| compound | symmetry | functional | surface energy per unit area [J/m2] |
|---|---|---|---|
| SnBr2(101) | #62 | r²SCAN+rVV10 | 0.16 |
| beta-Li5AlO4(010) | - | r2SCAN | 1.11 |
| CsZn4As3(103) | #123 | r²SCAN+rVV10 | 0.48 |
| Hf4N(211) | #221 | r2SCAN | 2.19 |